LiMn2(PO4)2 in No. 1 / r²SCAN+U / maximum local magnetic moment: 4.13 μB / saturation magnetization: 0.75 T / magnetic energy difference ΔE = E_other − E_FM (lowest-energy other order): 4 meV per magnetic atom